## TaSn2SSe5 (P3m1, no. 156), biaxially strained by -2.25% in the (0001) plane, cell otherwise fixed
DFT-LDA results
near-Fermi-level density of states (DOS, window half-width ≈ 0.2 eV): 0.259 states/eV per atom

## Al2TaC2 (Immm, no. 71), at a pressure of 1.5 GPa
r²SCAN-L results
cell volume per atom: 11.7 Å3/atom